Calculated properties

formula	symmetry	system	method	remark	result
single ruthenium adatom on the hydrogen-terminated (111) surface of silicon (one hydrogen atom per top-layer atom)	-	not restricted to non-reactive adsorption	rev-vdW-DF2	the same calculation in r2SCAN+rVV10 missed its lab check; it reacts with the surface, and a lower structure may well be missing	E_bind vs. free atom (> 0 if bound) 4.58 eV
a Si dangling bond (backed by three Si) with added SH near the interface of HfO2 on Si(001)	-	0.6 Å into the Si from interface 1, the upper (001) face of Si against HfO2	HISS	one site in one model; shallow levels aren't counted; a lower structure may be missing	defect charge stable across the Si bandgap 0.00 e
adatom-bearing Ru(0001)	-	reaction RuCl2(PMe3)2* → RuCl2(PMe3)2(g) at the added Ru atom (originally bonded to 3 Ru), lateral cell area of 1.57 nm²	rev-vdW-DF2//r2SCAN+rVV10	not checked against measurements; a state may be metastable; its electronic state is in doubt	desorption energy (E_des) of the etch product 3.65 eV
alpha-quartz SiO2	P3221	interstitial Pt, net spin 1 μB at charge -1 and 0 μB at charge -2, in a metastable form at charge -2	HISS + one-dimensional multiphonon theory with HSE06 coupling	one charge is never the lowest (negative U); the repulsion is overstated; such values missed their lab check badly, and real capture can be far faster	σ_n(T = 300 K) for direct multiphonon capture of an electron at a defect of charge -1 3.4e-18 cm²
corundum (aluminium oxide)	-	(C_{O} + Ge_{Al}) complex, defect charge -1, C1 point symmetry	RPBE at r2SCAN's lattice	-	carbon–germanium bond distance in the defect center 1.770 angstrom
monoclinic hafnium dioxide	#14	Sc_{Hf} center, charge 0, spin 1/2, about C1 symmetry, nucleus: O with 3 Hf at 2.04 to 2.19 Å, 2.7 Å from the atom with the most spin	HSE06	a lower, rearranged state exists	¹⁷O isotropic hyperfine coupling constant -10.8 MHz; anisotropic ¹⁷O hyperfine coupling constant b (A∥ = a + 2b) -9.67 MHz; Voronoi spin population of the atom 0.054 electrons; l = 0 projected spin population in the atom's PAW sphere 0.002 electrons; PAW-sphere p spin population of the atom 0.050 electrons
Yb-doped antipolar orthorhombic Pbca ZrO2 with 12.5% Yb on the cation sites and 3.12% charge-compensating O vacancies on the O sites	-	σ = 0, single SQS configuration, Zr28Yb4O62	r2SCAN+rVV10	-	effective coordination number of Yb 6.6; average bond length of Yb 2.249 angstrom; effective coordination number of Zr 6.6; average bond length of Zr 2.142 angstrom; effective coordination number of O 3.4; average bond length of O 2.150 angstrom
beta-trisilicon tetranitride	-	(Ge_{Si} + O_{N}) complex, charge 0, spin 1/2, on the N site with 3 Si at a mean 1.73 Å, about Cs symmetry, nucleus: N with 3 Si at 1.75 to 1.76 Å, 2.55 Å from the atom with the most spin	DD-PBE0 on HSE06 geometries	this charge is never the stable one	isotropic ¹⁴N hfcc 6.80 MHz; ¹⁴N dipolar HFCC A_dip (A∥ = A_iso + 2A_dip) 3.48 MHz; C_Q(¹⁴N) -1.94 MHz; Voronoi spin population of the atom 0.068 electrons
a-InGaZnO4 at a low density of 5.24 g/cm³	-	O atom (bonded to 2 Ga and 1 Zn; 3.43 Å from the defect) at an O vacancy (charge +2; the missing O was bonded to 2 Ga and 1 Zn; nearest metals Ga at 2.3 Å, Ga at 2.8 Å, Zn at 3.4 Å and In at 4.0 Å)	LAK on r2SCAN geometries	such values missed their lab check; a learned potential made the glass	nuclear quadrupole coupling constant C_Q of ¹⁷O 3.64 MHz
cubic metallic silver	#225	Rh_Ag at the (111) intrinsic stacking fault	RPBE on r2SCAN geometries	not checked against measurements	segregation energy at the site closest to the fault plane (negative = bound) 0.030 eV; E_seg at the most stable site near the fault, negative for binding 0.000 eV
4-atom tungsten cluster on the (110) surface of molybdenum	-	without surface reaction	RPBE	the same calculation in r2SCAN+rVV10 missed its lab check	energy of the heaped or upright form less the flat-lying form 2.02 eV
the reaction Rh(hfac)(CO)2* → Rh(CF3C(O)CC(CF3)O)(CO)2* + H* on Rh(111)	-	hfac: hexafluoroacetylacetonate	r2SCAN+rVV10//rev-vdW-DF2	this method puts whole depositions too far uphill; the slab's lower magnetic state isn't used	reaction energy for separately adsorbed reactants and products 0.29 eV